Compound  Symmetry  Case  Functional  Theoretical band gap [eV]  measured
ordered Ge0.25Si0.75O2  R3m  -  HSE06@PBE  6.7  -
hafnium tetrachloride  P2/c  -  rev-vdW-DF2  3.8  -
Al1 As2 In2 Sb1  Imm2  under uniaxial strain of +2.4% in the [001] direction  DFT-HSE06  0.6  -
2H-molybdenum ditelluride  P63/mmc  under uniaxial strain of +1.5% in the [11-20] direction  r2SCAN+rVV10  0.8  unstrained MoTe2 (P63/mmc): band gap = 1.0 eV (single crystal, resistivity versus temperature)
Cu2 Ga1 In1 O4  P-3m1  -  PBE0  2.7  -
C2 Si1 Ti1  P3m1  using the ZrSiC2 cell parameters  DFT-PBE  0.9  -
Al1 In2 N3  Cmc21  biaxially strained by +2% in the (001) plane  PBE+D3(BJ)  0.5  -
sodium niobate  R3m  -  GW (G₀W₀@PBE)  4.0  NaNbO3 (Pbcm): band gap = 3.4 eV (photoconductivity)
Mo1 Re1 Se4  P-6m2  -  DFT-r2SCAN  0.0  -
rock-salt PbSe  Fm-3m  -  GW (G₀W₀@PBE)  0.5  band gap = 0.27 eV (approximate)
K2 Nb1 O6 Ta1  P4/mmm  -  WC  1.6  KTa0.5Nb0.5O3 (alloy): band gap = 3.6 eV
cubic scandium dodecaboride  -  -  revPBE  0.0  ScB12 (phase not stated): band gap = 0 eV (a metal, no gap)